DFT results

compound, space group, system, method, remark, result
trigonal Ru-Ir-Ni compound Ru4IrNi2, P3m1, -, WC, -, electronic DOS in a window of about ±0.4 eV centered on the Fermi energy 1.148 states/eV per atom
trigonal molybdenum phosphide (MoP), P3m1, "point defect Bi_Mo, site fraction 1/18", WC, -, electronic DOS in a window of about ±0.4 eV centered on the Fermi energy 0.421 states/eV per atom
monoclinic Ta-Mo compound Ta4Mo3, C2/m, -, SCAN+rVV10, -, electronic DOS in a window of about ±0.2 eV centered on the Fermi energy 0.671 states/eV per atom
tetragonal Ca-Mg-Au compound CaMgAu2, P4/mmm, -, r2SCAN+SOC, -, electronic DOS in a window of about ±0.2 eV centered on the Fermi energy 0.365 states/eV per atom; average electron speed at the Fermi level 8.325 10⁵ m/s
monoclinic lanthanum niobium oxide (LaNb2O6), C2/m, "(110) slab, 14.7 Å thick film", PBEsol, -, E_vac − E_CBM 3.23 eV
stannite-type Cu2ZnSnS4, -, "point defect W_Sn, site fraction 1/5", r2SCAN, -, M_tot per cell 2 μ_B; highest spin magnetic moment among all atomic sites 1.111 μ_B
hexagonal Ba-Ag-Bi compound BaAgBi(11-20) slab, P63/mmc, 4.9 Å thick film, PBEsol, -, calculated E_g^dir 0.778 eV
rhombohedral NbSi4C5, R3m, "neutral point defect V_C (site 4 of 5), cell size N_atoms = 40", PBEsol, "doubtful: the average over energy may be far from the value at the Fermi level itself, and can even change the other way", electronic DOS in a window of about ±0.4 eV centered on the Fermi energy 0.244 states/eV per atom